DFT results

Formula; Case; Method; Remark; Core-level Ga 2p binding-energy shift (relative to its element's mean in the defect-free film) [eV]
low-density a-InGaZnO4 (ρ = 5.24 g/cm³); "Ga atom (neighbours O at 1.80, 1.83, 1.87 and 1.87 Å; nearest metal Zn at 2.84 Å), defect-free, quenched sample 3"; HSE06 ΔSCF on r2SCAN geometries; "not checked against measurements; a learned potential made the glass"; -0.11